Simulation summary

We ran r2SCAN on the (010) surface of monoclinic CuGe2P3 [Cc] and found that its work function Φ is 4.89 eV.

We ran r2SCAN on the (0001) surface of trigonal Hf9In4N6 [P-3m1] and found that its work function Φ is 3.96 eV.

We ran r2SCAN on the (001) surface of tetragonal Mo3Sb [P4/nmm] and found that its work function Φ is 4.84 eV.

We ran r2SCAN on the (312) surface of tetragonal Co2B [I4/mcm] and found that its work function Φ is 4.76 eV.

We ran r2SCAN on the (221) surface of cubic ZnNi3 [Pm-3m] and found that its work function Φ is 4.60 eV.

We ran r2SCAN on the (0001) surface of trigonal Sn2Zr6C5 [P-3m1] and found that its work function Φ is 5.14 eV.

We ran r2SCAN on the (211) surface of cubic Mo2Hf [Fd-3m] and found that its work function Φ is 3.89 eV.

When the (001) surface of monoclinic Co2LaSi2 [P2_1/c] (non-spin-polarized) is calculated with r2SCAN, the work function Φ is 2.78 eV.

We ran r2SCAN on the (11-1) surface of monoclinic TiLa2N3 [C2/c] and found that its work function Φ is 2.55 eV.

We ran PBEsol on the (001) surface of tetragonal ScLaGe [I4/mmm] and found that its work function Φ is 2.32 eV.

We ran r2SCAN on the (210) surface of TiZnGa2 [Pmma] and found that its work function Φ is 4.52 eV.

We ran PBEsol on the (10-17) surface of rhombohedral Ni2La2S [R-3m] (non-spin-polarized) and found that its work function Φ is 3.05 eV.